Simulation summary

Q: What does HSE06 give for neutral antisite phosphorus on the aluminum sublattice (P$_{\mathrm{Al}}$) (site 1 of 4) in In$_{2}$Al$_{4}$PSb$_{5}$ [P1] (24-site supercell)?
A: The calculated energy separation between the highest filled and lowest empty states is 0.000 eV.

Task: estimate the r2SCAN result for the (010) surface of Mg3Au2Zn4 [C2/m] (6.4 Å film).
Answer: surface energy γ 1.03 J/m²